Calculated properties

Calculations on an O atom (bonded to 1 In, 1 Ga and 1 Zn at 1.82 to 2.11 Å) in a-InGaZnO$_4$ cooled at a rate of 270 × 10¹² K/s (non-defective cell, melt-quench realization 5) with HSE06 on r2SCAN geometries (remark: such values missed their lab check; a learned potential made the glass) yield a C_Q(¹⁷O) of 4.90 MHz.

With r2SCAN with semicore states, we obtain for an O atom (bonded to 3 In at 2.08 to 2.17 Å) (the higher in coupling of 2 such) in non-crystalline In–Ga–Zn oxide with [In]:[Ga]:[Zn] = 10:1:1 (non-defective cell, melt-quench realization 4) (remark: such values missed their lab check; a learned potential made the glass) a C_Q(¹⁷O) of 5.21 MHz.

With HSE06 on r2SCAN geometries, we obtain for an O atom (bonded to 1 In and 2 Ga; 3.63 Å from the defect) at interstitial H (charge -1; as H on metal; nearest metals In at 1.8 Å, Ga at 2.3 Å, Ga at 2.9 Å, In at 3.0 Å and Ga at 3.2 Å) in non-crystalline In-Ga oxide of metal composition In:Ga = 1:1 (remark: such values missed their lab check; a learned potential made the glass; usually not the lowest form at this charge) a C_Q(¹⁷O) of 7.08 MHz.

With r2SCAN, we obtain for an O atom (bonded to 2 In, 1 Ga and 1 Zn; 3.74 Å from the defect) at an O vacancy holding one H (charge +1; as H on metal; the missing O was bonded to 1 In and 2 Ga; nearest metals Ga at 2.1 Å, Ga at 2.4 Å, In at 2.7 Å, Zn at 3.2 Å and Zn at 3.2 Å) in non-crystalline In–Ga–Zn oxide with [In]:[Ga]:[Zn] = 2:1:2 (remark: such values missed their lab check; a learned potential made the glass) a C_Q(¹⁷O) of -2.89 MHz and a η (EFG) of 0.85.

With HSE06 on r2SCAN geometries, we obtain for an O atom (bonded to 1 In and 2 Ga; 1.65 Å from the defect) at an O vacancy holding two H (charge +2; as one H on metal and a hydroxyl; the missing O was bonded to 3 In and 1 Ga; nearest metals Ga at 1.7 Å, In at 2.3 Å, In at 2.6 Å, In at 2.9 Å and In at 3.3 Å) in non-crystalline In–Ga–Zn oxide with [In]:[Ga]:[Zn] = 3:1:1 (remark: such values missed their lab check; a learned potential made the glass) a C_Q(¹⁷O) of 3.89 MHz.